DFT results

compound  system  functional  remark  proportion of the band due to the named motion [%]
hydroxylated α-cristobalite SiO2(101) (single silanols, 4.9 OH/nm²)  band of the bend of OH bonded to Si (mixed with the umbrella of CH3 bonded to Si; the higher in wavenumber of 2 such; one mode per cell) at the reacting site after the step O-H* + SiMe2(NMe2)2 → O-SiMe2(NMe2)* + HNMe2, 1.6 nm² cell  r2SCAN+rVV10  the product may have lower forms  51